Simulation summary

Ti$_{2}$TaAlC$_{2}$ (space group P3m1, trigonal) by MACE-MPA-0 (machine-learned potential) → V/N 12.9 A^3/atom
Hf2Si (space group I4/mcm), +2% uniaxial strain along [110] by r2SCAN meta-GGA → min. optical phonon freq. at Γ (imag. as negative) 106.3 cm-1
Ca$_{2}$PtAuP$_{2}$ (space group P-6m2, hexagonal) by HISS+SOC → min. optical phonon freq. at Γ (imag. as negative) 56.00 cm-1
AuCu2Zn (space group I4/mmm) by PET-OMAD-S (machine-learned potential) → formation enthalpy -0.13 eV per atom
HgCd$_{3}$Te$_{4}$ (space group Pmm2, orthorhombic) by HSE06 hybrid DFT → Γ-point frequency of the computational cell's topmost phonon branch 150.5 cm-1
Cs$_{2}$O$_{8}$IBr (space group I-4m2, tetragonal), +1.5% (001) biaxial strain by GGA-PBEsol → total energy per atom referenced to zero strain 0.762 meV atom⁻¹, mean biaxial stress (tension positive) 0.367 GPa
AlB$_{3}$P$_{4}$ (space group Cm, monoclinic), +1.6% (010) biaxial strain by PBEsol on HSE06 bands + spin-orbit coupling → orientation-averaged electron mobility at 300 K 483.6 cm²/(V s), mean electron mobility in the plane of strain at 300 K 534.4 cm²/(V s), out-of-plane electron mobility at 300 K under in-plane strain 382.0 cm²/(V s)
Sr$_{8}$RuIr$_{3}$ (space group Pm-3m, cubic), -1% strain applied along the [111] axis by HSE06 hybrid DFT → V/N 31.6 A^3/atom